Simulation summary

Calculations on Zn20S4TeSe15 in #1 with SCAN+rVV10 yield a theoretical largest gap near EF of 1.750 eV and a theoretical highest occupied to lowest unoccupied eigenvalue gap of 1.750 eV.